Simulation summary

magnesium zirconium phosphide MgZr3P (space group Pm-3m)
functional: DFT-PBEsol
mean atomic volume: 23.1 Å³ per atom

barium tin lead oxide Ba2SnPbO6 (space group C2/m), +1% uniaxial deformation along [100]
functional: DFT-PBEsol
mean atomic volume: 14.9 Å³ per atom

intermetallic Ba8NiPt3 (space group R-3m)
functional: hybrid DFT (HSE06)
mean atomic volume: 45.8 Å³ per atom

RhAsSe (space group P213), +1.5% biaxial strain in the (111) plane
functional: DFT-PBEsol
mean atomic volume: 17.6 Å³ per atom